DFT results

clean (001)-oriented monoclinic HfO$_{2}$ surface, F atom (bonded to Xe, and to Hf of the surface) of intact adsorbed XeF2, at a coverage of 0.95/nm² | r2SCAN ΔSCF on r2SCAN+rVV10 geometries (remark: not checked against measurements; the surface is metastable, as it has a lower form; at best metastable, as a reacted form is lower) | initial-state contribution to the F 1s core-level shift relative to F bonded to Xe in gas-phase XeF$_{2}$ 1.44 eV